When the reaction SiMe3(NHSiMe3) → SiMe3* + NHSiMe3* (with one of the surface's OH pulled off it and onto the Si, so that the unit has no bond to the surface; SiMe3(NHSiMe3) = hexamethyldisilazane) on a-HfO2 (6.7 OH/nm²) (1.19 nm² cell) is calculated with r2SCAN+rVV10 (remark: one patch of a glass that a learned potential made), the QTAIM charge of the reacting Hf atom at the transition state is 2.73 e, the QTAIM charge of the reacting O atom at the transition state is -1.43 e, the QTAIM charge of the reacting Si atom at the transition state is 2.97 e and the QTAIM charge of the reacting N atom at the transition state is -1.78 e.